crystal & space group & system & theory & remark & result \\
\hline
wurtzite AlN & P63mc & Sc on Al's site next to Ti on Al's site, charge 0, spin 1/2, about Cs symmetry, nucleus: Al with 4 N at 1.88 to 1.91 Å, 3.02 Å from the atom with the most spin & DD-PBE0 on HSE06 geometries & the sign means little, as η is near 1 & ²⁷Al nuclear quadrupole coupling constant (NQCC) -2.15 MHz \\
corundum (alumina) & - & cobalt substitutional on aluminum, charge -1, spin 3/2, about C3 symmetry, nucleus: Al with 6 O at 1.83 to 2.02 Å, 2.78 Å from the atom with the most spin, mean of 3 alike & PBEsol on HSE06 geometries & - & ²⁷Al nuclear quadrupole coupling constant (NQCC) 1.72 MHz; ∫(ρ↑ − ρ↓) dV over the atom's Voronoi cell -0.001 electrons \\